Calculated properties

Crystal	Symmetry	Method	Net moment [μB/atom]
BaLa<sub>2</sub>O<sub>4</sub>	P1, triclinic	HSEsol	0.0
Mo<sub>7</sub>O<sub>24</sub>P<sub>6</sub>	P-1, triclinic	r2SCAN+U	0.0
As<sub>4</sub>Sc<sub>3</sub>Zr	P4/mmm, tetragonal	r²SCAN	0.0
MgV2O6	C2/m	r²SCAN	0.0